DFT results

- CoPd2 (C2/m), (100) surface, 9.7 Å film: HISS (remark: doubtful: the cells may be in different spin or electronic states, so their differences needn't come from the stated change) magnetic moment 0.95 μB/atom